Simulation summary

The (001) surface plane of Ge₃O₁₆Ti₃Zn₄ (P1̄, #2) was studied in r2SCAN, where its E_surf equals 1.78 J/m2. Within r2SCAN, the (01-12) surface of LaLu(CN2)3 (R3c) is found to have an E_surf of 0.51 J/m2.